We ran HSE06 on a HgAg2I4(101) slab (space group I-42m, No. 121) (22.6 Å thick film) and found that its specific surface energy is 0.07 J/m². When a WV8(101) slab (space group I4/mmm, No. 139) (11.3 Å thick film) is calculated with SG4, the WF is 3.82 eV. We ran PBEsol on PdPtNi2GeTi (space group P4mm, No. 99) and found that its energy of mixing ΔE_mix (reference states: Pd2Ni2GeTi and Pt2Ni2GeTi, both in space group P4mm) is 24.56 meV atom⁻¹. We ran HSE06 on Au3Pd7 (space group C2/m, No. 12) (remark: doubtful: it includes the strain energy of another functional's geometry) and found that its formation energy is -0.09 eV atom⁻¹. When Y8Al (space group I4/mmm) is calculated with r2SCAN, the mean atomic volume is 30.9 Å^3/atom. When CaSrBa4O6 (space group C2/m, No. 12) is calculated with HSE06, the energy of mixing ΔE_mix (reference states: Sr5CaO6 and Ba5CaO6, both in space group C2/m) is 10.76 meV atom⁻¹. We ran r2SCAN on a FeN4(110) slab (space group P-1, No. 2) (7.1 Å thick film) and found that its average distance from each atom to its closest neighbor is 1.428 angstrom, its vertical distance between the film's topmost and bottommost nuclei is 6.249 angstrom and its smallest interatomic separation is 1.272 angstrom. We ran HSE06 on a Sc_Ti center in MoSi2-type PdTi2 (space group I4/mmm, No. 139) (site fraction 1/18) and found that its substitutional energy is 0.16 eV. We ran r2SCAN+D3(BJ)-ATM+SOC on the (11-20) surface of Y2BiTe (space group R-3m) (6.6 Å film) and found that its WF is 3.34 eV. When NbZrHf6N8 (space group C2, No. 5) is calculated with r2SCAN, the mean Nb–neighbor distance (6 nearest neighbors) is 2.318 angstrom and the mean Zr–neighbor distance (6 nearest neighbors) is 2.300 angstrom. When a Se_Te center in K2RbTeH (space group P4/mmm, No. 123) (site fraction 1/8) is calculated with HSE06, the calculated widest band gap in the vicinity of the Fermi level is 3.474 eV and the calculated E_gap (HOMO-LUMO) is 3.474 eV. When a neutral V_O center (site 1 of 3) in GaBiO3 (space group Pmc2_1, No. 26) (30-atom cell, μi = μi(pure element)) is calculated with LDA (remark: doubtful: it includes the strain energy of another functional's geometry), the E_f is 4.89 eV. When a neutral V_Ga center (site 3 of 5) in AlGa7P8 (space group Pm, No. 6) (32-atom cell, μi = μi(pure element)) is calculated with PBEsol (remark: doubtful), the E_f is 4.40 eV. When a CdPb3SSe3(010) slab (space group Cm, No. 8) (8.4 Å thick film) is calculated with HISS, the electron affinity is 3.07 eV. When the (100) surface of YGeS (space group I4/mmm) (5.6 Å film) is calculated with PBEsol (remark: doubtful), the near-Fermi-level density of states (DOS, window half-width ≈ 0.2 eV) is 0.486 states/eV per atom. We ran HSE06 on Al3RhHf2 (space group R-3m, No. 166) and found that its incompressibility is 151 GPa.